Simulation summary

Ir substituting for W in WRh3 (P63/mmc) (1 in 6) was studied in PBEsol, where its electronic density of states near the Fermi level (within about 0.4 eV) equals 0.894 states/eV per atom.

Zr2AgAl (#123) was studied in PBEsol, where its electronic density of states near the Fermi level (within about 0.4 eV) equals 0.754 states/eV per atom.

Within HSE06, Ti2GeN (#194) is found to have an electronic density of states near the Fermi level (within about 0.4 eV) of 0.392 states/eV per atom, a G_H of 97.67 GPa, a Young's modulus (Voigt–Reuss–Hill average) of 249.6 GPa, a C11 of 281.8 GPa, a C12 of 129.7 GPa and a C13 of 133.1 GPa.

Ti3AuC (Cmcm) was studied in PBEsol, where its electronic density of states near the Fermi level (within about 0.4 eV) equals 0.772 states/eV per atom.

A neutral Sb-on-Se antisite (site 1 of 2) in La4SnSbSe2 (P2/m) (32-atom cell) was studied in r²SCAN+D3(BJ), where its electronic density of states near the Fermi level (within about 0.4 eV) equals 0.287 states/eV per atom.

BaMg2Sn2 (#129) was studied in LDA, where its electronic density of states near the Fermi level (within about 0.4 eV) equals 0.289 states/eV per atom.

A gallium dopant on a silicon site in Heusler MnCo2Si (1 in 8) was studied in MVS, where its electronic density of states near the Fermi level (within about 0.4 eV) equals 0.527 states/eV per atom, its spin polarization near E_F equals 4.05 %, its total magnetic moment per cell equals 40.45 μB and its maximum spin magnetic moment on a single atom equals 3.272 μB.

A neutral copper self-interstitial in Ag2CuAl2 (#166) (35-atom cell) was studied in HSE06 (remark: doubtful: the cells may differ in a second way, such as a distortion that only some of them made, so their differences needn't come from the stated change), where its electronic density of states near the Fermi level (within about 0.4 eV) equals 0.228 states/eV per atom.